With r2SCAN+rVV10, we obtain for the reaction P-O + HF → P-F + H-O of one molecule with one P-O bond in borophosphosilicate glass with three B and two P to 14 Si (modelled as Si28B6P4O75) (at one 1.56 Å bond picked for a low transition state, with the attacked P bonded to 4 O, and the leaving O to 1 P and 1 Si at an angle of 147° to the bond, before the molecule comes) (remark: the glass is a bond-switching model) a Bader charge on the attacked P atom of 3.77 e and a Bader charge on the leaving O atom of -1.61 e.